Calculated properties

r2SCAN+rVV10 on rev-vdW-DF2 geometries predicts that an ordered monolayer of the thiol C7H8S (R-SH → RS* + H*, R = benzyl, H* on a surface anion) on clean anatase TiO2(101) surface (Γ = 2.58 molecules nm⁻², 1/cell) (remark: not checked against measurements; protons moved, so the layer isn't quite the equation's product) has a reaction energy per molecule (from the uncoated surface and the gas, negative if favourable) of -1.30 eV. BEEF-vdW on rev-vdW-DF2 geometries gives an ordered monolayer of the amine C4H11N (R-NH2 → RNH2*, R = butyl) on uncovered (110) surface of SnO2 with the rutile structure (Γ = 3.11 molecules nm⁻², 2/cell) (remark: not checked against measurements; sensitive to the slab's thickness) a reaction energy per molecule (from the uncoated surface and the gas, negative if favourable) of -1.59 eV. BEEF-vdW on rev-vdW-DF2 geometries predicts that an ordered monolayer of the phosphonic acid C11H23O3P (R-PO(OH)2 → RPO3H* + ½ H2, R = undec-10-enyl) on pristine (111) facet of Ag (Γ = 3.47 molecules nm⁻², 1/cell) (remark: not checked against measurements) has a reaction energy per molecule (from the uncoated surface and the gas, negative if favourable) of -1.40 eV and a work function of the uncoated surface of 4.68 eV. rev-vdW-DF2 gives an ordered monolayer of the phosphonic acid C12H27O3P (R-PO(OH)2 → RPO3H* + ½ H2, R = dodecyl) on bare Ti(0001) (4.49 molecules per nm², 1 per cell) (remark: not checked against measurements; r2SCAN+rVV10's magnetism here may be an artefact; without spin, though the layer may be magnetic) a reaction energy per molecule (from the uncoated surface and the gas, negative if favourable) of -4.79 eV and a reaction energy per area (from the uncoated surface and the gas, negative if favourable) of -21.5 eV/nm². rev-vdW-DF2 gives an ordered monolayer of the phosphonic acid C12H24F3O3P (R-PO(OH)2 → RPO3H* + ½ H2, R = 12,12,12-trifluorododecyl) on pristine (111) facet of Rh (Γ = 3.22 molecules nm⁻², 1/cell) (remark: not checked against measurements) a reaction energy per molecule (from the uncoated surface and the gas, negative if favourable) of -2.42 eV, a reaction energy per area (from the uncoated surface and the gas, negative if favourable) of -7.8 eV/nm² and a work function of the uncoated surface of 5.46 eV. rev-vdW-DF2 gives an ordered monolayer of the phosphonic acid C11H23O3P (R-PO(OH)2 → RPO3H* + ½ H2, R = undec-10-enyl) on pristine (100) face of TiN (Γ = 3.74 molecules nm⁻², 1/cell) (remark: not checked against measurements) a reaction energy per molecule (from the uncoated surface and the gas, negative if favourable) of -3.87 eV, a reaction energy per area (from the uncoated surface and the gas, negative if favourable) of -14.5 eV/nm² and a work function of the uncoated surface of 3.20 eV. optB88-vdW on rev-vdW-DF2 geometries predicts that an ordered monolayer of the thiol C12H10S (R-SH → RS* + ½ H2, R = biphenyl-4-yl) on bare NiAl(110) (4.33 molecules per nm², 2 per cell) (remark: not checked against measurements) has a reaction energy per molecule (from the uncoated surface and the gas, negative if favourable) of -2.03 eV. BEEF-vdW on rev-vdW-DF2 geometries predicts that an ordered monolayer of the alkene C20H40 (C-H* + R-CH=CH2 → C-CH2CH2R*, R = octadecyl) on diamond(111) fully terminated by H, one H per top-layer C atom (Γ = 4.56 molecules nm⁻², 1/cell) (remark: not checked against measurements) has a reaction energy per molecule (from the uncoated surface and the gas, negative if favourable) of -0.99 eV. optB88-vdW on rev-vdW-DF2 geometries gives an ordered monolayer of the carboxylic acid C5H10O2 (R-COOH → RCOO* + H*, R = butyl, H* on a surface anion) on pristine (10-10) face of GaN (Γ = 4.06 molecules nm⁻², 2/cell) (remark: not checked against measurements) a reaction energy per molecule (from the uncoated surface and the gas, negative if favourable) of -3.63 eV. rev-vdW-DF2 gives an ordered monolayer of the amine C6H7N (R-NH2 → RNH2*, R = phenyl) on pristine (111) facet of Ir (Γ = 3.93 molecules nm⁻², 2/cell) (remark: not checked against measurements; a thicker slab probably binds a little more strongly) a reaction energy per molecule (from the uncoated surface and the gas, negative if favourable) of -1.25 eV and a reaction energy per area (from the uncoated surface and the gas, negative if favourable) of -4.9 eV/nm². r2SCAN+rVV10 on rev-vdW-DF2 geometries predicts that an ordered monolayer of the thiol C11H22S (R-SH → RS* + ½ H2, R = undec-10-enyl) on pristine (111) facet of Au (Γ = 3.92 molecules nm⁻², 2/cell) (remark: not checked against measurements; without the metal adatoms that real thiolates bind; without the herringbone reconstruction) has a reaction energy per molecule (from the uncoated surface and the gas, negative if favourable) of -1.48 eV. r2SCAN+rVV10 on rev-vdW-DF2 geometries gives an ordered monolayer of the thiol C2H6S (R-SH → RS* + ½ H2, R = ethyl) on bare Pt(111) (3.75 molecules per nm², 1 per cell) (remark: not checked against measurements) a reaction energy per molecule (from the uncoated surface and the gas, negative if favourable) of -1.81 eV and a work function of the uncoated surface of 5.82 eV. r2SCAN+rVV10 on rev-vdW-DF2 geometries gives an ordered monolayer of the thiol C11H25NS (R-SH → RS* + ½ H2, R = 11-aminoundecyl) on pristine (0001) facet of Co (Γ = 5.44 molecules nm⁻², 2/cell) (remark: not checked against measurements) a reaction energy per molecule (from the uncoated surface and the gas, negative if favourable) of -2.71 eV and a work function of the uncoated surface of 5.12 eV.